Simulation summary

## NbRu2Ni (space group P4/mmm), Ti substituting for Nb, 1 in 8
r2SCAN meta-GGA results
density of states N(E) averaged over approximately E_F ± 0.4 eV: 0.797 states/eV per atom

## VCo3 (space group Pm-3m), Pb substituting for V, 1 in 8
r2SCAN meta-GGA results
density of states N(E) averaged over approximately E_F ± 0.4 eV: 0.902 states/eV per atom

## cubic Nb11W5 (space group Pm-3m), neutral interstitial carbon atom (C_i), calculated in a cell of 32 atoms
optB88-vdW results
density of states N(E) averaged over approximately E_F ± 0.4 eV: 0.878 states/eV per atom

## SnGe4 (space group C2/m), Sb substituting for Sn, 1 in 6
HISS results
density of states N(E) averaged over approximately E_F ± 0.4 eV: 0.173 states/eV per atom

## cubic Au12Ge (space group Im-3), copper dopant on a gold site (CuAu), 1 of 24 replaced
HSE12s results
density of states N(E) averaged over approximately E_F ± 0.4 eV: 0.299 states/eV per atom

## triclinic In6HgTe4 (space group P-1)
MS-PBEl results
density of states N(E) averaged over approximately E_F ± 0.4 eV: 0.348 states/eV per atom

## tetragonal BaCu6As2 (space group P4/mmm), germanium dopant on an arsenic site (GeAs), 1 of 8 replaced
r2SCAN meta-GGA results
density of states N(E) averaged over approximately E_F ± 0.4 eV: 0.295 states/eV per atom

## trigonal TiCoSi (space group P31m), tungsten dopant on a silicon site (WSi) (next to 6 Co and 3 Ti), 1 of 9 replaced
r2SCAN meta-GGA results
density of states N(E) averaged over approximately E_F ± 0.4 eV: 0.702 states/eV per atom

## triclinic Mn2ZrSe4 (space group P-1)
r2SCAN meta-GGA results
density of states N(E) averaged over approximately E_F ± 0.4 eV: 0.204 states/eV per atom
spin polarization ratio near the Fermi energy: 43.45 %
maximum atom-resolved spin moment: 4.373 Bohr magnetons

## δ′-niobium mononitride, indium dopant on a niobium site (InNb), 1 of 18 replaced
rev-vdW-DF2 results
density of states N(E) averaged over approximately E_F ± 0.4 eV: 0.273 states/eV per atom

## HfZr2MoC4 (space group R3m)
r²SCAN+SOC results
density of states N(E) averaged over approximately E_F ± 0.4 eV: 0.234 states/eV per atom

## tetragonal Pt4GaSi (space group P4/mmm), neutral silicon-on-platinum antisite defect (SiPt), calculated in a cell of 24 atoms
HSE06 hybrid DFT results
density of states N(E) averaged over approximately E_F ± 0.4 eV: 0.271 states/eV per atom

## theta-TaN (space group P-6m2), Pd substituting for Ta, 5.56% Pd
BEEF-vdW results
density of states N(E) averaged over approximately E_F ± 0.4 eV: 0.144 states/eV per atom

## Ti2SiGe3 (space group C222), neutral Ge vacancy (10-fold site), 36-atom cell
r2SCAN meta-GGA results
density of states N(E) averaged over approximately E_F ± 0.4 eV: 0.444 states/eV per atom

## tetragonal Ru4Ni3PtAl8 (space group I4/mmm)
DFT (PBEsol) results
density of states N(E) averaged over approximately E_F ± 0.4 eV: 0.257 states/eV per atom
energy of mixing ΔE_mix (reference states: RuPtAl2 and RuNiAl2, both in space group P4/mmm): -1.665 meV atom⁻¹

## BaYZn2Ge2 (space group P63/mmc)
r2SCAN meta-GGA results
density of states N(E) averaged over approximately E_F ± 0.4 eV: 0.480 states/eV per atom

## Pt2Al3 (space group P-3m1)
rMS-RPBEl results
density of states N(E) averaged over approximately E_F ± 0.4 eV: 0.184 states/eV per atom

## orthorhombic BaSr3Au2O (space group Immm)
DFT (PBEsol) results
density of states N(E) averaged over approximately E_F ± 0.4 eV: 0.591 states/eV per atom

## cubic PdAgZn2 (space group Fm-3m), copper dopant on a palladium site (CuPd), 1 of 8 replaced
DFT (PBEsol) results
density of states N(E) averaged over approximately E_F ± 0.4 eV: 0.291 states/eV per atom

## orthorhombic Sc2IrInO8 (space group Cmmm), neutral scandium vacancy defect (VSc), calculated in a cell of 24 atoms
MVS results
density of states N(E) averaged over approximately E_F ± 0.4 eV: 0.470 states/eV per atom

## hexagonal Ta2WVS8 (space group P-6m2), bromine dopant on a sulfur site (Br_S) (site 4 of 4), 1 of 24 replaced
r²SCAN+rVV10 results
density of states N(E) averaged over approximately E_F ± 0.4 eV: 0.420 states/eV per atom
spin polarization ratio near the Fermi energy: -10.72 %
maximum atom-resolved spin moment: 1.017 Bohr magnetons

## monoclinic Y4Ir4Ga (space group C2/m), neutral yttrium vacancy defect (VY) (7-fold site), calculated in a cell of 27 atoms
DFT (PBEsol) results
density of states N(E) averaged over approximately E_F ± 0.4 eV: 0.575 states/eV per atom

## hexagonal BaAu2Sn (space group P6_3/mmc), germanium dopant on a tin site (GeSn), 1 of 8 replaced
HSE06 hybrid DFT results
density of states N(E) averaged over approximately E_F ± 0.4 eV: 0.382 states/eV per atom

## trigonal Ta2W2S3Se5 (space group P3m1), neutral sulfur vacancy defect (VS) (site 2 of 3), calculated in a cell of 36 atoms
MVS results
density of states N(E) averaged over approximately E_F ± 0.4 eV: 0.331 states/eV per atom